We ran r²SCAN+rVV10 on the band of the O-H stretch of weakly hydrogen-bonded OH bonded to Si (2 modes per cell) at the reacting site before the step O-Ru(C5H5)* + HCOOH → O-Ru(O2CH)* + CpH (earlier: RuCp2 binds at O-H and loses Cp as CpH) on alpha-cristobalite SiO₂ (101) surface carrying 4.9 × 10¹⁴ single silanols/cm² (1.6 nm² surface cell) (remark: such values missed their lab check in r2SCAN+rVV10) and found that its harmonic wavenumber of the lowest mode in the band is 3678 cm^-1 and its highest harmonic frequency in the band is 3683 cm^-1.